Q: What does r²SCAN+rVV10 give for tetragonal CdSnP2 (101)/hexagonal MoSe2 (0001)?
A: The ideal work of separation is 0.399 J m⁻², the shortest nearest-neighbour distance across the interface is 2.90 Å and the interfacial dipole is 0.153 eV.

Q: What does r²SCAN+rVV10 with HSE06 band edges give for cubic Au (111) on a monoclinic La2SiO5 (100) substrate (remark: this method failed a lab check: a barrier's change between two metals on one substrate)?
A: The Ec − EF at the interface is 3.70 eV and the EF − Ev at the interface is 2.54 eV.